Simulation summary

| Crystal | Space group | Method | Remark | Result |
|---|---|---|---|---|
| orthorhombic YMnTe3 | Pnma | r²SCAN+rVV10 | - | maximum local magnetic moment 4.06 μ_B; μ_0M_s 0.35 T; abs(P(E_F)) 91 %; energy change from FM to the most stable non-FM ordering 42 meV per magnetic atom |
| monoclinic Ti3CrCo4Si4 | Pm | r2SCAN meta-GGA | - | maximum local magnetic moment 2.69 μ_B; μ_0M_s 0.00 T; abs(P(E_F)) 95 %; energy change from FM to the most stable non-FM ordering 9 meV per magnetic atom |
| trigonal NiIn3O6 | P-3 | r²SCAN+U | the magnetic order is undecided | maximum local magnetic moment 1.15 μ_B; μ_0M_s 0.10 T; abs(P(E_F)) 100 %; energy change from FM to the most stable non-FM ordering 0.0 meV per magnetic atom |
| orthorhombic VIrSi | Pnma | r²SCAN+rVV10 | - | maximum local magnetic moment 1.77 μ_B; μ_0M_s 0.00 T; abs(P(E_F)) 0.00 %; energy change from FM to the most stable non-FM ordering -108.4 meV per magnetic atom |
| tetragonal HfFe4Al8 | I4/mmm | r2SCAN meta-GGA | - | maximum local magnetic moment 1.84 μ_B; μ_0M_s 0.40 T; abs(P(E_F)) 16 %; energy change from FM to the most stable non-FM ordering 9 meV per magnetic atom |
| monoclinic Bi14Fe12O39 | C2 | r²SCAN+rVV10 | - | maximum local magnetic moment 3.74 μ_B; μ_0M_s 0.00 T; energy change from FM to the most stable non-FM ordering -270 meV per magnetic atom |
| Ag2TaXeF11 | Cm | r²SCAN+rVV10 | - | maximum local magnetic moment 0.31 μ_B; μ_0M_s 0.00 T; energy change from FM to the most stable non-FM ordering -13 meV per magnetic atom |
| tetragonal Pr2CoNiC2 | I4_1/amd | r2SCAN meta-GGA | 4f moments left out | maximum local magnetic moment 1.23 μ_B; μ_0M_s 0.10 T; abs(P(E_F)) 6 %; energy change from FM to the most stable non-FM ordering 7 meV per magnetic atom |
| tetragonal Ca3Zr4As3 | P4/nbm | r2SCAN meta-GGA | the magnetic order is undecided | maximum local magnetic moment 0.05 μ_B; μ_0M_s 0.02 T; abs(P(E_F)) 4 % |
| YNiCoO4 | P21/m | r²SCAN+U | - | maximum local magnetic moment 1.65 μ_B; μ_0M_s 0.00 T; energy change from FM to the most stable non-FM ordering -3.1 meV per magnetic atom |
| MnSi2Bi | Cmcm | r²SCAN+rVV10 | - | maximum local magnetic moment 3.03 μ_B; μ_0M_s 0.00 T; abs(P(E_F)) 0.00 %; energy change from FM to the most stable non-FM ordering -133 meV per magnetic atom |
| monoclinic Mn2GaAl(AsO4)4 | C2 | HSE06 hybrid DFT | the magnetic order is undecided | maximum local magnetic moment 3.25 μ_B; μ_0M_s 0.25 T |
| trigonal YRuSiO6 | P-31c | r2SCAN meta-GGA | - | maximum local magnetic moment 1.55 μ_B; μ_0M_s 0.00 T; energy change from FM to the most stable non-FM ordering -25 meV per magnetic atom |
| trigonal ScNiZn3Bi4 | P3 | r²SCAN+rVV10 | the magnetic order is undecided | maximum local magnetic moment 0.17 μ_B; μ_0M_s 0.00 T; abs(P(E_F)) 3 %; energy change from FM to the most stable non-FM ordering 2 meV per magnetic atom |
| monoclinic GeRuO3 | P2_1/c | r2SCAN meta-GGA | - | maximum local magnetic moment 0.79 μ_B; μ_0M_s 0.00 T; abs(P(E_F)) 0.00 %; energy change from FM to the most stable non-FM ordering -40 meV per magnetic atom |
| trigonal Sr2MgMn2P2O2 | P-3m1 | r2SCAN meta-GGA | - | maximum local magnetic moment 3.88 μ_B; μ_0M_s 0.00 T; energy change from FM to the most stable non-FM ordering -173 meV per magnetic atom |
| monoclinic YVI5 | P2/c | r²SCAN+U+rVV10 | the magnetic order is undecided | maximum local magnetic moment 2.71 μ_B; μ_0M_s 0.13 T; energy change from FM to the most stable non-FM ordering 0.0 meV per magnetic atom |
| orthorhombic Mo2CoAs3 | Pnma | r²SCAN+rVV10 | - | maximum local magnetic moment 1.23 μ_B; energy change from FM to the most stable non-FM ordering -43 meV per magnetic atom |
| hexagonal MnFe3In3GaO12 | P6_3/mmc | r²SCAN+U | the magnetic order is undecided | maximum local magnetic moment 3.82 μ_B; μ_0M_s 0.00 T |
| monoclinic NaCa6Ni3O12 | C2 | r²SCANh | - | maximum local magnetic moment 1.99 μ_B; μ_0M_s 0.00 T; energy change from FM to the most stable non-FM ordering -1 meV per magnetic atom |
| trigonal V2Cr3Si | P-3m1 | r2SCAN meta-GGA | - | maximum local magnetic moment 2.22 μ_B; μ_0M_s 0.60 T; abs(P(E_F)) 49 % |
| rhombohedral Mn3Ru4Ir9 | R-3m | r2SCAN meta-GGA | - | maximum local magnetic moment 3.59 μ_B; μ_0M_s 0.00 T; abs(P(E_F)) 0.00 %; energy change from FM to the most stable non-FM ordering -174 meV per magnetic atom |
| monoclinic Y8MnFe4Sc2GaO24 | Cc | r2SCAN meta-GGA | - | maximum local magnetic moment 3.85 μ_B; μ_0M_s 0.00 T; energy change from FM to the most stable non-FM ordering -165 meV per magnetic atom |
| monoclinic TiRuO4 | P2_1/c | r2SCAN meta-GGA | - | maximum local magnetic moment 0.98 μ_B; μ_0M_s 0.00 T; energy change from FM to the most stable non-FM ordering -163 meV per magnetic atom |
| orthorhombic Co3C2 | Immm | r2SCAN meta-GGA | - | maximum local magnetic moment 1.38 μ_B; μ_0M_s 0.00 T; abs(P(E_F)) 0.00 %; energy change from FM to the most stable non-FM ordering -85 meV per magnetic atom |
| triclinic VSeF2 | P1 | r²SCAN+U+rVV10 | the magnetic order is undecided | maximum local magnetic moment 1.97 μ_B; μ_0M_s 0.35 T; abs(P(E_F)) 99 %; energy change from FM to the most stable non-FM ordering 0.0 meV per magnetic atom |
| CoPd3Se4 | P42/m | r2SCAN meta-GGA | - | maximum local magnetic moment 1.21 μ_B; μ_0M_s 0.00 T; energy change from FM to the most stable non-FM ordering -34 meV per magnetic atom |
| monoclinic KLaNiN2 | P2/m | r2SCAN meta-GGA | the magnetic order is undecided | maximum local magnetic moment 0.44 μ_B; μ_0M_s 0.01 T; abs(P(E_F)) 32 %; energy change from FM to the most stable non-FM ordering 5 meV per magnetic atom |
| TiFeNiAl | F-43m | r2SCAN meta-GGA | - | maximum local magnetic moment 1.48 μ_B; μ_0M_s 0.00 T; abs(P(E_F)) 0.00 %; energy change from FM to the most stable non-FM ordering -20 meV per magnetic atom |
| rhombohedral CrOs2Rh2 | R-3m | r2SCAN meta-GGA | - | maximum local magnetic moment 2.86 μ_B; μ_0M_s 0.00 T; abs(P(E_F)) 0.00 %; energy change from FM to the most stable non-FM ordering -378 meV per magnetic atom |
| NiMo2O7 | C2 | r²SCAN+U+rVV10 | - | maximum local magnetic moment 1.67 μ_B; μ_0M_s 0.00 T; energy change from FM to the most stable non-FM ordering -14 meV per magnetic atom |
| orthorhombic BaCuFeO3 | Pna2_1 | r²SCAN+U | - | maximum local magnetic moment 3.67 μ_B; μ_0M_s 0.00 T; energy change from FM to the most stable non-FM ordering -132 meV per magnetic atom |